According to transition-state theory on ωB97M-V//r2SCAN+rVV10, the reaction O-AlMe(OiPr)* + H2O → O-Al(OH)(OiPr)* + CH4 (co-reactant's ligand exchange; following O-H* + AlMe2(OiPr) → O-AlMe(OiPr)* + CH4; the grafted Al is bonded to one O and one OH of the surface) on amorphous Ta₂O₅ with 4.7 OH groups per square nanometer (surface cell area 1.27 nm²) (remark: r2SCAN+rVV10 missed its lab check on barriers; one patch of a glass that a learned potential made) has a base-10 logarithm of the rate constant (s⁻¹) at 300 °C, with the adsorbed state as the initial state of 4.2 and a base-10 logarithm of the rate constant (s⁻¹) at 400 °C, with the adsorbed state as the initial state of 5.5.
At the r2SCAN level, β-Ga₂O₃ (space group C2/m) doped with 1.6×10²¹ cm⁻³ V (4.17% substitution on the Ga sublattice) (uncharged dopants in a regular array, each next to 6 oxygen atoms, r2SCAN lattice as before doping, mirror-only site symmetry, SOC ignored) (remark: not checked against measurements) shows a dopant-induced VB edge shift (host-core reference) of -0.013 eV, a valence-band-edge spectral weight after doping of 99 %, a VBM weight on V of 0.1 %, a VB edge exchange splitting (minority spin minus majority spin) of 0.003 eV, an E_C(doped) − E_C(undoped) with the host cores aligned of 0.117 eV and a Bloch spectral weight of the CB edge of 97 %.
According to optB88-vdW//rev-vdW-DF2, the reaction H2O* + Br* → HBr* + OH* on Mo/Si-terminated tetragonal MoSi2(110) (remark: the same calculation in rev-vdW-DF2 missed its lab check; the top lies below the separated reactants or products) has a ΔE‡ from the separately adsorbed reactants of 0.88 eV.
At the harmonic transition-state theory on RPBE//rev-vdW-DF2 level, the reaction Ru(C6H6)(chd)* → Ru(cyclo[CH2CHCHCHCHCH])(C6H6)* + H* on Ru(10-15) precovered with 5.9 CO per nm² (1.69 nm² cell, chd: 1,3-cyclohexadiene) (remark: any barrier to entering the layer is left out; may be too fast, as any rise to the separated fragments isn't counted) shows a log10 of the reactive uptake coefficient at 300 °C, excluding site blocking by the layer of -13.1.
According to binary-encounter-Bethe (BEB) theory on Hartree-Fock orbitals with an ωB97M-V threshold, gaseous CrO2Me2 (name: dimethyldioxochromium) (remark: not checked against measurements; its ionization threshold is unsure) has a k_iz (Maxwellian, T_e = 2 eV) of 9.5e-17 m³/s and a k_iz (Maxwellian, T_e = 3 eV) of 1.1e-15 m³/s.
At the level of a mean-field microkinetic model on rev-vdW-DF2 (worse than guessing on published processes), thermal ALD of TiSi2 on Si-terminated C54-TiSi2(111) from Ti(N(CH3)2)4, then SiH2Cl2 (doses: 10 Pa for 2 s then 100 Pa for 10 s, with 5 s purges) (remark: this model missed its lab check; growth from the precursor alone may be false; the model has no sink for the precursor's carbon, so any that stays limits growth; some by-products' volatility is assumed; saturation is unsure, as dense layers rebuild the surface; no growth of TiSi2, with solid SiC favoured; that may be false, as this functional puts deposition too far uphill; the precursor alone deposits more if its residues can form a compound) shows a net growth per cycle of silicon at a deposition temperature of 300 °C of 0.00 atoms/nm², a net growth per cycle of silicon at a deposition temperature of 400 °C of 0.010 atoms/nm² and a net growth per cycle of titanium at a deposition temperature of 400 °C of 0.00 atoms/nm².
At the HISS level, O vacancy close to the GaN(0001)/Al₂SiO₅ interface (0.8 Å into the amorphous Al2SiO5 from interface 1, the Ga face, (0001), of GaN against Al2SiO5, total charge +2, reaction: H in the O vacancy + H on a nearby anion → the vacancy + H2) (remark: one path at one site in one model; the reactants have a lower arrangement; not checked against measurements) shows an E_TS − E_IS of 1.58 eV and an energy change of the reaction (products minus reactants) of 0.99 eV.
According to r2SCAN, nitrogen incorporated on the oxygen sublattice complexed with an interstitial hydrogen atom in cuprite (dicopper oxide) (charge 0, Cs symmetry, local vibrational mode: the 4th highest of 5, in a phonon gap) (remark: the structure may be metastable in r2SCAN) has a displacement angle θ relative to ⟨110⟩ (defect N) of 2 °.
According to HSE06 on r2SCAN geometries, Zn2SnO4 (P4122) with Si on 12.5% of the Sn sites (1.5×10²¹ cm⁻³) (periodic array of neutral dopants, at the undoped r2SCAN lattice, no spin-orbit coupling) (remark: not checked against measurements) has an E_v(doped) − E_v(undoped) for the lowest sublevel of the split edge of 0.016 eV, a spectral weight w of the lowest-lying state split from the VB edge of 76 %, a ΔE on doping of the 2nd-lowest split VBM level of 0.176 eV and a spectral weight carried by the second-lowest component of the split valence band maximum of 18 %.
At the r2SCAN level, cleavage through a sheet of Ge on Si sites in the (111) plane of Si in Fd-3m (7.8 Ge per nm² or 1 per primitive cell of the plane, neutral cell, cut between atomic planes 2.36 Å apart) (remark: not checked against measurements) shows a relaxed ΔW_sep per Ge atom (bulk-to-surface E_seg, negative if embrittling) of -0.15 eV, a relative change in relaxed work of separation with respect to the pure crystal of -5.9 % and a relaxed cleavage energy (sum over both faces) of 2.95 J/m².
At the HSE06 level, Li on Ga's site next to interstitial H in β-Ga2O3 in C2/m (charge 0, spin 1/2, on the Ga site with 4 O at a mean 1.84 Å, about C1 symmetry, nucleus: O with 3 Ga at 1.85 to 2.00 Å, 2.5 Å from the atom with the most spin) shows an isotropic ¹⁷O hyperfine constant A_iso of -33.8 MHz, a ¹⁷O dipolar hyperfine coupling T (A∥ = a_iso + 2T) of -23.7 MHz, a quadrupolar coupling constant χ of oxygen-17 of 3.31 MHz, a η of 0.09, a spin-up minus spin-down electron count in the atom's Voronoi cell of 0.135 electrons and a net s-electron spin within the atom's projector augmented-wave sphere of 0.005 electrons.
At the ωB97X-D3(BJ) level, the Hf(CH₃O)₄ + CH₃CH₂OH → Hf(CH₃CH₂O)(CH₃O)₃ + CH₃OH TS (protolysis, gas phase) (singlet-state reaction) shows a length of the breaking Hf–O bond of 2.18 Å, a Mayer bond order of the breaking Hf–O bond of 0.53, a length of the breaking H–O bond of 1.20 Å, a Mayer bond order of the breaking H–O bond of 0.49, a length of the forming Hf–O bond of 2.19 Å and a MBO of the forming Hf–O bond of 0.52.
At the PBEsol on rescaled r2SCAN geometries level, a freestanding 0.42 nm (110) film of cubic intermetallic OsAl in Pm3̄m, #221 (2-atomic-layer-thick film) shows a density of states at the Fermi level of 1.10 states/(eV atom).
According to r2SCAN+rVV10, a single Ta adatom at a close-packed step of fcc Co(100) (remark: this method missed its lab check on metal adatoms; the adatom is metastable, as it's lower once it enters or rearranges the surface) has an adsorption energy at the step foot, relative to the free atom (negative = bound) of -7.071 eV.
According to RPBE//r2SCAN+rVV10, the reaction WF6 → WF5* + F* (dissociative adsorption) on bare AlN(10-10) (0.93 nm² cell) (remark: not checked against measurements; other bonds change too) has a reaction energy ΔE, separated reactants → product of -5.11 eV.
According to HISS, a substitutional S at the N dangling-bond site (two Si neighbours) close to the Si₃N₄/GaN polar-face interfaces (Si₃N₄/GaN interface #2 (N-polar, (0001̄)), 2.5 Å on the amorphous Si₃N₄ side) (remark: one site in one model; shallow levels aren't counted) has a preferred charge state in the p-type limit (Fermi level at the GaN VBM) of 2 e and a stable charge state at the CBM of GaN of 0.00 e.
According to r2SCAN+rVV10 on r2SCAN geometries, cleavage along a (111) plane doped with C at Si sites in cubic CoSi₂ (cobalt disilicide) in Fm3̄m, #225 (CaF2-type structure, C areal density 2.05 nm⁻² or 1 per 4 in-plane primitive cells, neutral supercell, cut between layers spaced 1.53 Å, Si outermost on both faces) (remark: not checked against measurements; r2SCAN probably overstates the clean faces' magnetism) has a change in rigid work of separation per C atom relative to the pure crystal of 0.34 eV, a critical stress σ_c for rigid cleavage, estimated at the r²SCAN peak-stress opening of 32.7 GPa and a relative shift of the maximum traction from the pure-crystal value, estimated at the opening of maximum traction in r2SCAN of 2.6 %.
At the ωB97X-D3(BJ) level, the gas-phase ligand exchange GaH2(C2H5) + BH3 → GaH3 + BH2CH2CH3 shows a r_Ga–H (new bond in product 1) of 1.57 Å, a Ga–H Mayer bond order in the first product (new bond) of 0.96, a Hirshfeld partial charge on the Ga atom of the first product of 0.40 e, a length of the new boron–carbon bond in the second reaction product of 1.56 Å, a Mayer bond order of the second product's new boron–carbon bond of 1.10 and a Hirshfeld (stockholder) charge on the second product's B atom of 0.17 e.
At the r2SCAN+rVV10 level, wurtzite Al₀.₆₇Sc₀.₃₃N(0001) sandwiched between short-circuited Ru(0001) electrodes (8 cation planes thick, ordered alloy with zigzag chains of the rarer cation, hcp Ru strained to fit the film, abrupt single-domain model, with 1 N added for each outermost cation at its top interface, polarized toward the top interface, at the interface that the polarization points toward) (remark: not checked against measurements) shows an interplanar distance from the film's interfacial cation layer to the nearest electrode plane of 3.20 Å, an out-of-plane buckling of the electrode's atomic layer adjacent to the film of 0.31 Å, a total Bader charge in the interface-side half of the electrode slab of 6.60 e/nm², an average Bader charge of the film's outermost N atoms of -1.66 e and a z(outermost N) − z(outermost cations) in the film (z pointing outward) of 2.03 Å.
According to r2SCAN + harmonic transition-state theory, F migration by the interstitial mechanism in NbN in P-6m2 (in the slowest direction, within the (001) plane) (remark: not checked against measurements) has a log10 diffusivity (m²/s, T = 100 °C) of -65.0, a log10 diffusivity (m²/s, T = 400 °C) of -38.6, a log10 diffusivity (m²/s, T = 800 °C) of -26.3, an apparent activation energy of the diffusion coefficient at 400 °C of 4.40 eV and a base-10 logarithm of the Arrhenius prefactor for diffusion in m²/s at 400 °C of -5.7.
According to ωB97M-V/SMD//B3LYP-D4, aqueous-phase Si–Si bond scission in the SiHF₂-SiH₃ cluster model of Si through acid hydrolysis by H₃O⁺ (1 M etchant, 3 more waters treated explicitly, direct channel with no intermediate adduct, distinct from the lowest-lying path found) (remark: this method missed its lab check; probably too high, as the hydronium must stay beside the bond) has a Gibbs free energy of activation ΔG‡ at 25 °C for the greatest climb from the reactants or any previously reached minimum of 154.1 kJ mol⁻¹.
According to r2SCAN, an O atom (of a hydroxyl; neighbours Ga at 1.89 Å (which has 4 O), In at 2.14 Å (4 O); H at 0.990 Å; 0.99 Å from the defect) at an O vacancy holding two H (charge +2; as one H on metal and a hydroxyl; the missing O was bonded to 1 In and 2 Ga; nearest metals Ga at 1.8 Å, In at 2.2 Å, Ga at 2.5 Å, Ga at 3.4 Å and Ga at 3.8 Å) in amorphous multicomponent oxide with In, Ga and Zn cations in a mole ratio of 2:3:1 (remark: such values missed their lab check; a learned potential made the glass) has a ¹⁷O quadrupole coupling C_Q (eQV_zz/h) of 5.95 MHz and a quadrupole asymmetry parameter η of 0.66.
At the RPBE on r2SCAN geometries level, cadmium incorporated on the aluminum sublattice in hexagonal V₂AlC (vanadium aluminium carbide) in P6₃/mmc, #194 (remark: not checked against measurements) shows a defect formation energy of dissolved Cd, chemical potentials fixed by bulk Cd and bulk Al of 1.25 eV.
According to PBE0-D3(BJ)/SMD//B3LYP-D4, the aqueous oxidation of the Si-H bond of Si-H on the dimer of a nine-atom cage cut from Si(100) and capped with H (a cluster model of silicon) by H2O2 with F⁻ (3 further explicit waters, etchant at 1 mol/L, its parts already together, multistep oxidation) (remark: this method missed its lab check) has a Gibbs free energy of activation ΔG‡ at 25 °C for the greatest climb from the reactants or any previously reached minimum of 113.1 kJ mol⁻¹ and a log10 k (Eyring, per bond, k in s⁻¹, 25 °C, 1 M preassociated etchant) of -7.0.
At the PBEsol ΔSCF on r2SCAN+rVV10 geometries level, a surface O atom (bonded to 2 Al, and to W of the adsorbate; 0.1 Å above the adsorbate-free surface's top heavy atom) beside the adsorbed product of the step O-H* + O-WCl4* → (O)2WCl3* + HCl (earlier: WCl5 binds at O-H and loses Cl as HCl) on hydroxylated α-Al₂O₃(0001) termination with 15.3 μ-OH/nm² (surface coverage 0.73 nm⁻²) (remark: its lab check passed, but had no case like this; the product may have lower forms; less sure, as electrons probably drifted into a level that the hole pulls down) shows an E_B(O 1s) (adsorbate-free surface E_vac = 0, calibrated to one experimental line) of 535.07 eV and a ΔE_B(O 1s) relative to the substrate line of 0.73 eV.
At the r2SCAN + one-dimensional multiphonon theory with HSE06 coupling level, an interstitial nickel atom in baddeleyite-type hafnium dioxide (M_tot = 0 μ_B at q = 0, M_tot = 1 μ_B at q = -1) (remark: one charge is never the lowest (negative U); one charge would lose its carrier to a band; from an extrapolated curve; such values missed their lab check badly, and real capture can be far faster) shows a σ_n (direct multiphonon, 300 K, q = 0) of 8.2e-18 cm².
At the LC-ωPBE-D3(BJ)/SMD//B3LYP-D4 level, the aqueous cleavage of the Si-C bond of Si(OH)3-CH3 (a cluster model of a low-k organosilicate) by water (no further explicit waters, etchant at 1 mol/L, direct path with no adduct) (remark: this method missed its lab check) shows a complexation free energy at 25 °C (reactant complex minus separated reactants) of 10.2 kJ mol⁻¹, a relative free energy of the transition state with respect to the separated reactants, Si-O forms, Si-C breaks and H transfers, 25 °C of 210.3 kJ mol⁻¹ and a Gibbs free energy change from the separated reactants to the product complex at 25 °C of -72.3 kJ mol⁻¹.
According to r2SCAN-D4//ωB97X-D3(BJ), the product complex of the gas-phase reaction Hf(CH3)2Cp2 + HOSiH2OSiH2OH → Hf(OSiH2OSiH2OH)(CH3)2Cp + CpH (singlet; path: direct proton transfer from the second OH; second reactant: a molecular model of a pair of neighbouring silanols; surface modeled: silica) (remark: not checked against measurements) has a relative enthalpy ΔH at 298 K (isolated reactants taken as zero) of -50.1 kJ mol⁻¹.
At the PBEsol level, cation-codoped polar orthorhombic HfO₂ containing Y (6.25% of cation sites) and Ta (6.25% of cation sites) (film orientation (001), biaxial strain 0%, one Hf₂₈Y₂Ta₂O₆₄ SQS, switching path: uniform, via tetragonal) (remark: not checked against measurements) shows an activation barrier for ferroelectric switching of 67.7 meV per formula unit, an energy of the switched state relative to the initial state, with the dopant sites unchanged of -3.5 meV per formula unit and a spontaneous polarisation along c, taken as half the switched charge of 53.7 μC/cm2.
According to DD-PBE0 on HSE06 geometries, vanadium incorporated on the gallium sublattice in monoclinic InGaZnO₄ (indium gallium zinc oxide) in P2/m, #10 (Ga and Zn ordered in rows, charge 0, spin 1, about Cs symmetry, nucleus: Ga with 5 O at 1.87 to 2.17 Å, 3.32 Å from the atom with the most spin, mean of 2 alike) (remark: the isotropic part lacks core polarization) has an isotropic hyperfine parameter a(⁶⁹Ga) of 7.07 MHz and a Ga-69 dipolar hyperfine constant A_dip (A∥ = A_iso + 2A_dip) of 0.61 MHz.
According to HSE06 ΔSCF on r2SCAN geometries, B on Ga's site next to a vacancy of As in zinc-blende GaAs in F-43m (charge +3, atom: As with 1 B at 2.05 Å and 3 Ga at 2.52 to 2.53 Å, 2.1 Å from the defect) (remark: such values missed their lab check; one k-point can split like atoms by about 0.3 eV) has an As 3d core-level shift relative to the perfect crystal of 0.96 eV.
According to r2SCAN, an In atom (bonded to 6 O; 3.84 Å from the defect) at an O vacancy with one H 3.0 Å away (charge -1; as H on metal; the missing O was bonded to 1 In and 2 Zn; the metals nearest to the vacant site are In at 1.5 Å, Zn at 1.7 Å, Zn at 2.6 Å, Ga at 3.1 Å and Zn at 3.1 Å) in amorphous multicomponent oxide with In, Ga and Zn cations in a mole ratio of 1:1:4 (remark: such values missed their lab check, which had only other elements; a learned potential made the glass; metals trap two of the electrons, and in HSE06 such forms are almost never as stable as charge +1) has a ¹¹⁵In quadrupolar coupling constant C_Q of 99 MHz and a quadrupole asymmetry parameter η of 0.69.